DFT results

## Ga8P7As (P3m1), neutral P vacancy (V_P) (site 6 of 7), 48-atom simulation cell
hybrid DFT (HSE06) results
remark: doubtful
theoretical widest gap near the Fermi level: 0.450 eV

## Ga3As2Sb (P31m), (10-10) surface, 12.3 Å film
DFT-PBEsol results
electron affinity: 3.96 eV

## Cu4CaCdSi2Te8 (Amm2)
AM05 results
theoretical band gap: 0.34 eV

## Ca5Pd4Au (P4/mmm), neutral Ca-on-Pd antisite defect (Ca_Pd) (next to 8 Ca and 6 Pd), pure-element reservoirs, 40-atom supercell
DFT-PBEsol results
defect formation energy: 1.92 eV

## HfAl2Ga (F222)
AM05 results
reflectance at 589 nm: 52.92 %
refractive index at 589 nm: 5.260
refractive index at 193 nm: 0.913
extinction coefficient at 193 nm: 2.805

## Ta5VCN5 (P3m1), neutral Ta vacancy (Vac_Ta) (site 4 of 5), pure-element reservoirs, 48-atom supercell
hybrid DFT (HSE06) results
remark: doubtful: it includes the strain energy of another functional's geometry
defect formation energy: 4.35 eV

## Cd3Hg5O8 (P1)
rev-vdW-DF2 results
volume: 15.0 Å³ per atom

## NiCu2Al2, slab model of the (0001) surface, ~10 Å thick, indexed on the ordered crystal's axes, outermost Al replaced by Mg
DFT (r2SCAN) results
remark: doubtful
largest spin moment on one atom: 0.216 μB

## BiSb3Se4Te2 (Cm)
PBEsol+D3(BJ) results
hole mass (harmonic mean over directions): 0.438 m_e

## Ca2LuSbO6 (R-3)
DFT-PBEsol results
elastic constant C13: 79.21 GPa
elastic constant C33: 207.6 GPa
elastic constant C44: 75.22 GPa
Poisson's ratio (Hill average): 0.269
longitudinal speed of sound in a polycrystal: 6.380 km/s
transverse speed of sound in a polycrystal: 3.589 km/s

## In2GaSe2S (P3m1), neutral In vacancy (V_In) (next to 1 Ga and 3 S), pure-element reservoirs, 36-atom supercell
MACE-MPA-0+D3(BJ) (machine-learned potential) results
defect formation energy: 3.09 eV

## CaPt2GeSi(100) surface (P4/nmm), film 10.6 angstroms in thickness
DFT (r2SCAN) results
work function: 4.14 eV

## Si20C19Br (P3m1)
DFT (r2SCAN) results
largest spin moment on one atom: 0.163 μB

## Ba2MgSn6 (P-3m1)
PET-MAD-S 1.6 (machine-learned potential) results
volume: 30.3 Å³ per atom

## TaIr7 (Fm-3m), neutral Ta vacancy (V_Ta), 32-atom simulation cell
hybrid DFT (HSE06) results
density of states within about 0.4 eV of the Fermi level: 0.570 states/eV per atom

## SrMgZnGa2(100) surface (I-4m2), film 4.4 angstroms in thickness
DFT-PBEsol results
work function: 3.09 eV

## CaCo2Si2, slab model of the (100) surface, approximately 10 Å thick, with Pd on the outermost Co sites
DFT (LDA) results
density of states within about 0.2 eV of the Fermi level: 0.628 states/eV per atom

## TiMoSi (P-62m)
DFT (r2SCAN) results
density of states within about 0.2 eV of the Fermi level: 0.857 states/eV per atom

## nickel tungsten oxide (P2/c), Sb substituting for Ni (Sb_Ni), sublattice concentration 1/4
DFT (r2SCAN) results
remark: not the ground state
theoretical widest gap near the Fermi level: 0.966 eV
theoretical gap between filled and empty levels: 0.000 eV
lab value: undoped NiWO4 (wolframite, P2/c): band gap 2.97 eV

## Ti8Ta4CoNi3 (I4/mmm)
EAM (force field) results
remark: doubtful: it relaxed to a cell whose proportions differ from the given one's by over 8%
elastic Debye temperature: 269.9 K

## La2Pt3As (Fmmm), Bi substituting for As (Bi_As), sublattice concentration 1/6
DFT-PBEsol results
density of states within about 0.4 eV of the Fermi level: 0.503 states/eV per atom

## SrHN (Pnma), (010) surface, 9.7 Å film
HSEsol results
electron affinity: 1.37 eV

## Ir3PtCu4 (C2/m)
DFT-PBEsol results
energy of formation: 0.17 eV per atom

## Ca2Rh(101) surface (I4/mcm), film 9.2 angstroms in thickness
hybrid DFT (HSE06) results
density of states within about 0.2 eV of the Fermi level: 0.508 states/eV per atom

## YZrAs(100) surface (I4/mmm), film 4.0 angstroms in thickness
r2SCAN+D3(BJ) results
work function: 3.46 eV

## SrAu2SnSeS3 (P1)
PET-MAD-S 1.6 (machine-learned potential) results
volume: 26.7 Å³ per atom

## HfAuAl (P-6m2), neutral Hf vacancy (V_Hf), 36-atom simulation cell
DFT-PBEsol results
remark: doubtful
density of states within about 0.4 eV of the Fermi level: 0.547 states/eV per atom

## Ag3PSe4 (Pmn21), Sn substituting for Ag (site 1 of 2), 16.7% Sn
hybrid DFT (HSE06) results
theoretical widest gap near the Fermi level: 1.008 eV
theoretical gap between filled and empty levels: 0.000 eV

## HfTa2Nb2C5(100) surface (C2/m), film 10.6 angstroms in thickness
DFT (r2SCAN) results
work function: 3.79 eV

## IrPd3Al4 (R3), neutral Al vacancy (V_Al) (next to 6 Al, 1 Ir and 6 Pd), 32-atom simulation cell
DFT (r2SCAN) results
mean outward shift of the defect site's first shell of neighbours: -0.025 Å
largest shift of a host atom: 0.063 Å

## UPdIn(10-10) surface (P-62m), film 12.4 angstroms in thickness
DFT (LDA) results
work function: 3.61 eV

## MgWRh6 (P4/mmm), neutral C in an interstitial position (C_i), 32-atom simulation cell
DFT (r2SCAN) results
largest shift of a host atom: 0.080 Å